{"formula": "gas-phase dissociation Ta(NtBu)(NH2)2 → Ta(NH2)2 + NtBu", "xc": "r2SCAN-D4//ωB97X-D3(BJ)", "remark": "not checked against measurements", "bond dissociation energy at 0 K [eV]": 6.02}
{"formula": "the gas-phase dissociative electron attachment e⁻ + WH2Cl → WH2⁻ + Cl", "xc": "ωB97M-V//ωB97X-D3(BJ)", "remark": "not checked against measurements", "thermochemical threshold energy at 0 K [eV]": 3.78}
{"formula": "CCCHCHCHCC_ads on ruthenium (101̄5)", "xc": "rev-vdW-DF2", "remark": "this method missed its lab check", "formation energy (against CH4(g) and H2(g)) [eV]": 6.70}
{"formula": "RhSi(011) surface process Si₂H₆* + F* → SiH₃SiH₂* + HF* (terminating layer Si, MnP-type crystal, axis order b < a < c)", "xc": "r2SCAN+rVV10//rev-vdW-DF2", "remark": "not checked against measurements; an adsorbate has partly split", "reaction energy (each species adsorbed separately) [eV]": 0.58}
{"formula": "gas-phase ion-pair process e⁻ + Nb(OH)₄ → Nb(OH)₃⁺ + OH⁻ + e⁻", "xc": "r2SCAN-D4//ωB97X-D3(BJ)", "remark": "not checked against measurements", "thermochemical threshold energy at 0 K [eV]": 9.12}
{"formula": "amorphous InGaZnO4", "case": "In atom (neighbours O at 2.05, 2.10, 2.17, 2.19 and 2.21 Å; nearest metal Ga at 2.97 Å; 2.49 Å from the defect) at an O vacancy (charge +1; the missing O was bonded to 3 In and 1 Zn; nearest metals In at 1.8 Å, Zn at 1.9 Å, In at 2.5 Å, In at 2.6 Å and Ga at 3.5 Å)", "xc": "LAK on r2SCAN geometries", "remark": "a learned potential made the glass; this form is never the stable one in HSE06", "net s spin on the atom (in its PAW sphere) [electrons]": -0.001, "net p spin on the atom (in its PAW sphere) [electrons]": -0.001, "net d spin on the atom (in its PAW sphere) [electrons]": 0.001}
{"formula": "Ni_6 cluster on the clean Ti-terminated TiN(111) surface", "case": "most stable cluster geometry obtained, surface reaction not included", "xc": "r2SCAN+rVV10", "remark": "this method missed its lab check; the program warned about an electronic state; the slab's magnetism may be an artefact", "binding energy per atom against isolated adatoms (positive if bound) [eV]": 0.36, "energy to detach one atom as an isolated adatom [eV]": 0.59}
{"formula": "rock-salt MgO", "case": "C_O center, defect charge +4, off-center C resembling an interstitial next to a vacancy, scattering by free carriers excluded, 1e20 defects per cm³", "xc": "r2SCAN + T-matrix and Boltzmann transport", "remark": "this method missed its lab check on dopants that give free carriers; the defect's scattering is probably a little low", "lattice thermal conductivity at 300 K (free paths limited by boundaries to 20 nm) [W/(m K)]": 13.3, "lattice thermal conductivity at 300 K (free paths limited by boundaries to 100 nm) [W/(m K)]": 19.1, "lattice thermal conductivity at 300 K (free paths limited by boundaries to 1000 nm) [W/(m K)]": 25.3}
{"formula": "clean m-HfO₂(1̄11)", "case": "C atom (bonded to 3 C and Ru; one of 2 alike) of intact adsorbed Ru(EtCp)2, coverage 0.76 × 10¹⁴ cm⁻²", "xc": "PBEsol ΔSCF on r2SCAN+rVV10 geometries", "remark": "its lab check passed, but had no case like this", "core-level C 1s binding energy (from the vacuum level of the adsorbate-free surface, calibrated to one measured line) [eV]": 290.26}
{"formula": "regular Si-O bond near the interface of SiO2 on GaN(1-100)", "case": "1.3 Å into the amorphous SiO2 from interface 1, total charge 0, reaction: Si-O + H2 → Si-H + H-O", "xc": "r2SCAN+rVV10", "remark": "one path at one site in one model; not checked against measurements", "forward barrier [eV]": 2.88, "reverse barrier [eV]": 1.34, "reaction energy (final less initial state) [eV]": 1.55}
{"formula": "the gas-phase dissociation TiCl3(NSi2H6) → TiCl2(NSi2H6) + Cl", "xc": "PBE0-D3(BJ)//ωB97X-D3(BJ)", "remark": "not checked against measurements", "bond dissociation energy at 0 K [eV]": 4.02}
{"formula": "clean rhodium (111) surface", "case": "reaction AlMe2* → AlMe* + Me* (further dissociation; following AlMe3 → AlMe2* + Me*; the grafted Al is bonded to three Rh of the surface), surface supercell of 0.99 nm²", "xc": "r2SCAN+rVV10", "remark": "r2SCAN+rVV10's magnetism here may be an artefact", "Bader charge of the reacting Al atom at the transition state [e]": 2.18, "Bader charge of the reacting C atom at the transition state [e]": -0.29}
{"formula": "amorphous Al₂O₃/amorphous In₃GaZn₂O₈ heterostructure", "case": "In atom (bonded to 5 O at 2.10 to 2.20 Å; 0.6 Å into the amorphous Al2O3 from the interface) in a stack", "xc": "DFT-HSE06", "remark": "one small model of the interface", "intrinsic-atomic-orbital (IAO) charge of In (ground state) [e]": 1.31}
{"formula": "cubic AlMo₃", "sg": "#223", "case": "free-standing (111) slab, 0.75 nm thick,, 11-layer slab, Al-terminated on both sides", "xc": "RPBE on rescaled r2SCAN geometries", "remark": "not checked against measurements", "excess energy over the bulk crystal (0 K, surplus atoms referred to Al metal) [eV/atom]": 0.666, "excess energy per nominal surface area (0 K, surplus atoms referred to Al metal) [J/m²]": 2.60}
{"formula": "hydrogen-terminated silicon (100)-(2×1) with singly capped dimer atoms and 0.8 × 10¹⁴ cm⁻² of fluorine in place of hydrogen", "case": "recoil ejection of SiF from the surface, SiF group with 3 Si–Si bonds to the solid and its Si at 1.51 Å below the outermost atom, launched as a whole with 8.685 eV along the outward normal, 1.18 nm² surface cell, T = 0 K, single trajectory", "xc": "r2SCAN molecular dynamics", "magnetic moment within the SiF's atomic spheres (at 8.8 fs) [μB]": 0.00, "magnetic moment within the SiF's atomic spheres (at 19.3 fs) [μB]": 0.00, "magnetic moment within the SiF's atomic spheres (at 31.3 fs) [μB]": 0.24, "magnetic moment within the SiF's atomic spheres (at 44.8 fs) [μB]": 0.01, "magnetic moment within the SiF's atomic spheres (at 61.3 fs) [μB]": 0.00, "magnetic moment within the SiF's atomic spheres (at 80.8 fs) [μB]": 0.00}
{"formula": "bare, unpassivated (110) RuAl", "case": "Si atom (bonded to C and 3 Cl) of intact adsorbed SiMeCl3, coverage 1.00 × 10¹⁴ cm⁻²", "xc": "RPBE ΔSCF on r2SCAN+rVV10 geometries", "remark": "its lab check passed, but had no case like this; at best metastable, as a reacted form is lower", "core-level Si 2p3/2 binding energy (from the Fermi level, calibrated to one measured line) [eV]": 102.75}
{"formula": "cubic Y2O3", "sg": "Ia-3", "case": "vacancy of O, charge -1, spin 1/2, about C1 symmetry, nucleus: Y with 5 O at 2.28 to 2.30 Å, 4.0 Å from the atom with the most spin", "xc": "DFT-HSE06", "remark": "hardly checked against measurements for such a metal; the orbital term is left out, and may be large; the isotropic part lacks core polarization", "principal ⁸⁹Y hyperfine value (smallest in size) [MHz]": -46.5, "principal ⁸⁹Y hyperfine value (middle in size) [MHz]": -48.8, "principal ⁸⁹Y hyperfine value (largest in size) [MHz]": -55.2}
{"formula": "gas-phase dissociative ionization e⁻ + CuCp(NH3) → CuCp⁺ + NH3 + 2 e⁻", "xc": "r2SCAN-D4//ωB97X-D3(BJ)", "remark": "not checked against measurements", "thermochemical threshold energy at 0 K [eV]": 9.01}
{"formula": "the aqueous cleavage of the Si-O bond of Si(OH)3-OSiH3 (a cluster model of SiO2) by HF2⁻ with NH4⁺", "case": "3 further explicit waters, etchant at 1 mol/L, its parts already together, associative path", "xc": "LC-ωPBE-D3(BJ)/SMD//B3LYP-D4", "remark": "this method missed its lab check; the change with temperature is unreliable", "log10 of the Eyring rate per bond in s⁻¹ (80 °C, 1 mol/L of preassociated etchant)": 3.2}
{"formula": "α-cristobalite SiO₂(101) with 4.9 × 10¹⁴ F atoms per cm²", "case": "reaction Si* + F* + HNMe2(g) → Si(NMe2)* + HF(g) at a top Si atom (originally bonded to 3 O and 1 F), cell area 1.63 nm²", "xc": "r2SCAN+rVV10", "remark": "not checked against measurements", "reaction energy of the ligand's uptake [eV]": 0.69}
{"formula": "the reaction SiCl3OC(CH3)(CHC(CH3)(O))* → SiCl2OC(CH3)(CHC(CH3)(O))* + Cl* on Ru/Si-terminated CsCl-type RuSi(110)", "xc": "r2SCAN+rVV10//rev-vdW-DF2", "remark": "the same calculation in rev-vdW-DF2 missed its lab check", "energy of the transition state relative to the gas-phase reactant [eV]": -0.51}
{"formula": "AgBiO3", "sg": "R-3", "case": "r2SCAN structure", "xc": "DFT-HSE06", "remark": "its Fermi surface is small, so slight doping could change this greatly; this method found a gap on its coarse mesh, which may be false", "product ρλ of resistivity and mean free path (constant mean free path, along a) [×10⁻¹⁶ Ω m²]": 1750, "product ρλ of resistivity and mean free path (constant mean free path, along c) [×10⁻¹⁶ Ω m²]": 1720, "product ρλ of resistivity and mean free path (constant mean free path, from the conductivity's mean over directions) [×10⁻¹⁶ Ω m²]": 1740}
{"formula": "electron-impact ion-pair formation from gas-phase TiCl₂(NH₂) giving TiCl(NH₂)⁺ and Cl⁻", "xc": "B2GP-PLYP-D3(BJ)//ωB97X-D3(BJ)", "remark": "not checked against measurements", "thermochemical threshold energy at 0 K [eV]": 8.49}
{"formula": "H₂O₂_ads on iridium (111)", "xc": "detailed balance with unit sticking on rev-vdW-DF2", "remark": "this method missed its lab check on binding energies", "log10 of the desorption rate constant in s⁻¹ (200 °C)": 9.1, "log10 of the desorption rate constant in s⁻¹ (300 °C)": 10.2, "log10 of the desorption rate constant in s⁻¹ (400 °C)": 10.9}
{"formula": "α-Al₂O₃", "sg": "#167", "case": "In_Al center, defect charge q = 0, orientation-averaged", "xc": "HSE06 (partly with r2SCAN force constants) + T-matrix and Boltzmann transport", "remark": "the same calculation in r2SCAN missed its lab check", "lattice thermal conductivity at 300 K (1e17 defects/cm³) [W/(m K)]": 37.3, "lattice thermal conductivity at 300 K (1e18 defects/cm³) [W/(m K)]": 37.1, "lattice thermal conductivity at 300 K (1e19 defects/cm³) [W/(m K)]": 35.5, "lattice thermal conductivity at 300 K (1e20 defects/cm³) [W/(m K)]": 27.9, "lattice thermal conductivity at 300 K (1e21 defects/cm³) [W/(m K)]": 14.1}
{"formula": "clean (111) surface of platinum", "case": "reaction Mo(PhEt)2 → Mo(PhEt)* + PhEt* (Mo(PhEt)2 = bis(ethylbenzene)molybdenum), supercell area of 1.07 nm²", "xc": "rev-vdW-DF2//r2SCAN+rVV10", "remark": "r2SCAN+rVV10 missed its lab check on barriers; crowded by its periodic images; from a constrained structure, not a true saddle; its electronic state is in doubt; the adsorbed molecule has a nearly broken bond", "activation barrier (from the adsorbed state) [eV]": 0.59}
{"formula": "the reaction BBr* → B* + Br* on Mo(110)", "xc": "RPBE//rev-vdW-DF2", "remark": "not checked against measurements", "reaction energy (each species adsorbed separately) [eV]": -0.74}
{"formula": "monoclinic O₂Zr", "sg": "#14", "case": "(Hᵢ + Nb_Zr) complex, charge 0, C1 symmetry, local vibrational mode: the highest of 3, mainly a stretch of Nb-H", "xc": "PBEsol at r2SCAN's lattice", "harmonic wavenumber [cm-1]": 1773}
{"formula": "CH₃C(CH₂)N* dissociation to CH₃C(CH)N* + H* at the (110) surface of tungsten", "xc": "r2SCAN+rVV10//rev-vdW-DF2", "remark": "the same calculation in rev-vdW-DF2 missed its lab check", "activation barrier from the adsorbed reactant [eV]": 0.35}
{"formula": "the gas-phase ion-pair formation e⁻ + PhNHMe → Ph⁻ + NHMe⁺ (rearranged) + e⁻", "case": "parent molecule: N-methylaniline", "xc": "B2GP-PLYP-D3(BJ)//ωB97X-D3(BJ)", "remark": "not checked against measurements", "thermochemical threshold energy at 0 K [eV]": 9.16}
{"formula": "gas-phase reaction Zn(C2H5)(hfac) → ZnH(hfac) + C2H4", "case": "hfac: hexafluoroacetylacetonate", "xc": "transition-state theory on ωB97M(2)//PBE0-D3(BJ) with Lindemann falloff", "remark": "the same calculation in ωB97M-V missed its lab check on main-group rates", "log10 of the rate constant in s⁻¹ (300 °C, in 100 Pa of N2)": -5.7}
{"formula": "gas-phase ion-pair formation e⁻ + StBu → (CH3)2CS⁺ + CH3⁻ + e⁻", "case": "parent molecule: tert-butanethiyl radical", "xc": "r2SCAN-D4//ωB97X-D3(BJ)", "remark": "not checked against measurements", "thermochemical threshold energy at 0 K [eV]": 9.63}